First-principles data

Crystal  Space group  Method  Result
monoclinic Y$_4$Fe$_4$In  #12  DFT (r2SCAN)  Y 4d contribution to N(E$_F$) in states per eV per Y atom 0.64; Fe 3d contribution to N(E$_F$) in states per eV per Fe atom 0.68; In 5s contribution to N(E$_F$) in states per eV per In atom 0.023; In 5p contribution to N(E$_F$) in states per eV per In atom 0.42
orthorhombic Ni$_3$Ir  #65  DFT (r2SCAN)  Ni 3d contribution to N(E$_F$) in states per eV per Ni atom 0.92; Ir 5d contribution to N(E$_F$) in states per eV per Ir atom 0.98